{"compound": "SrCoGe3", "space_group": "I4mm", "method": "DFT-r2SCAN", "formation energy [eV/atom]": -0.35}
{"compound": "ScPt2Si(1 3 2) slab", "space_group": "Cmcm", "method": "r²SCAN+rVV10", "work function [eV]": 4.16}
{"compound": "Ag2MgSiTe4", "space_group": "I-4", "method": "DFT-HSE06", "calculated least direct gap [eV]": 1.75}
{"compound": "Ag2MgGeO4", "space_group": "Pc", "system": "temperature: 600, bands: hse06, carriers: electrons, doping: 19", "method": "AMSET without the carriers' screening of phonons (r²SCAN's bands fitted to HSE06's, with spin-orbit coupling)", "mobility of electrons at 600 K by AMSET [cm²/(V s)]": 18, "mobility of electrons at 600 K by AMSET along the second-best axis [cm²/(V s)]": 19, "share of polar phonons in the pure crystal's scattering of electrons at 600 K [%]": 95, "rate at which polar phonons scatter electrons in the pure crystal at 600 K [per ps]": 252.0, "mobility with 10¹⁹ electrons per cm³ at 600 K by AMSET [cm²/(V s)]": 16, "conductivity with 10¹⁹ electrons per cm³ at 600 K by AMSET [S/cm]": 26}